Q: What does rMS-RPBEl give for CdHgO2 (P4/mmm)?
A: The near-Fermi-level density of states (DOS, window half-width ≈ 0.4 eV) is 0.197 states/eV per atom and the enthalpy of mixing ΔH_mix from the Fm-3m end members CdO and HgO is 2.322 meV atom⁻¹.

Q: What does HISS give for TaMoCSe2 (P3m1)?
A: The near-Fermi-level density of states (DOS, window half-width ≈ 0.2 eV) is 0.304 states/eV per atom.